First-principles data

According to MACE-MPA-0 (machine-learned potential), Ca2Ir2Al (space group Immm) has a lowest zone-centre optic mode frequency (negative when imaginary) of 78.77 cm^-1. According to HSE06 hybrid DFT, Mg6STe5 (space group P3m1, no. 156) has an onset of the high-absorption region (α ≥ 10/μm) of 4.335 eV, a 589 nm reflectivity of 16.14 %, an optical constant n at 589 nm of 2.343, an imaginary refractive index (589 nm) of 0.000, an optical constant n at 193 nm of 2.175 and an imaginary refractive index (193 nm) of 2.160. At the HSE06+D3 level, BiInSe2Te (space group R-3m, no. 166) shows a density ρ of 6.916 g cm⁻³, a mean NN distance of 2.829 Å, a lattice constant a of 4.134 Å, a lattice parameter c of 59.32 Å and an average distance from the In site to its 6 nearest neighbors of 2.896 Å. According to mTASK, ordered MgZr0.5Ti0.5O3 (space group R3, no. 146) has a median energy of optical excitations of 8.878 eV. According to HSE06 hybrid DFT, Al4N3P (space group Cm, no. 8) has a theoretical Eg (direct) of 1.341 eV, a harmonic mean of the directional hole effective masses of 0.392 mₑ and a median energy of optical excitations of 7.753 eV. According to MACE-MPA-0 (machine-learned potential), C15 YCo2 (+1.6% (111) biaxial strain) has an elastic strain energy of 3.581 meV per atom and a direction-averaged in-plane stress σip (positive for tension) of 2.292 GPa. At the r2SCAN+rVV10 level, LaScAl2O6 (space group P4/mmm, no. 123) (under 9 GPa) shows a conduction-band effective mass of 0.77 mₑ. At the DFT (PBEsol) level, MgCd2Hg2S5 (space group R3m) (at 2 GPa) shows a theoretical Eg (direct) of 0.459 eV.